Simulation summary

crystal; case; functional; remark; result
reaction NbOF₂(g) + e⁻ → NbOF⁺(g) + F(g) + 2e⁻; -; PBE0-D3(BJ)//ωB97X-D3(BJ); not checked against measurements; thermochemical threshold energy at 0 K 14.26 eV
Σ3 (112)[11̄0] symmetric tilt CSL boundary in CsCl-type RhAl with Al substituted by P; one solute atom per 0.87 nm²; RPBE; not checked against measurements; Rice-Wang change in the work of separation per solute atom (negative if embrittling) (solute at its most stable site on either fracture surface) -1.56 eV